DFT results

Task: estimate the r2SCAN meta-GGA result for an O atom (bonded to 2 In and 1 Ga; to 2 In and 2 Ga without the defect; 3.84 Å from the defect) at interstitial H (charge -1; as H on metal; nearest metals Zn at 1.6 Å, Zn at 1.7 Å, Ga at 3.0 Å, In at 3.1 Å and Zn at 3.1 Å) in amorphous InGaZnO4 of low density (5.24 g/cm³) (remark: not checked against measurements; a learned potential made the glass; usually not the lowest form at this charge; includes a lasting rearrangement of the glass; without the cell's charged background, about 0.2 eV higher per unit of positive charge; with the core hole its sign may differ).
Answer: O 1s binding energy shift without final-state effects, relative to the O average in the defect-free film -0.19 eV and ΔE_B(O 1s, initial state) with respect to the same site in the defect-free cell -0.39 eV